Computed values

Q: What does PBEsol+D3(BJ) give for the neutral N vacancy (next to 1 Ge) in Sn3GeSi2N8 (space group #160) (28-atom supercell, elemental reference states) (remark: doubtful: it includes the strain energy of another functional's geometry)?
A: The defect formation enthalpy ΔH_f is 2.05 eV.

Task: estimate the r²SCAN result for the neutral Co vacancy in cobalt hafnium silicide (Co2Hf3Si4) (space group #12) (27-atom simulation cell).
Answer: average outward movement of the atoms coordinating the defect site -0.080 Å and maximum host-atom displacement 0.124 Å